AlInO3 in #167 | r2SCAN meta-GGA | theoretical smallest direct gap: 2.806 eV
AlY2ScO6 in #187 | HSEsol | theoretical smallest direct gap: 4.772 eV